ordered Zr0.75Ti0.25As (11-20) surface (P3m1), 9.3 Å film by r²SCAN+SOC -> E_vac − EF 3.99 eV
ScGe, (001) slab, about 10 Å thick, with Lu for the outermost Sc by r²SCAN-L -> E_vac − EF 2.71 eV
Co2Ge3 (010) surface (C2/c), 9.9 Å film by r²SCAN+rVV10 -> E_vac − EF 4.64 eV
mu-Ta6Fe7 (10-11) surface, 4.1 Å film by r2SCAN -> E_vac − EF 4.07 eV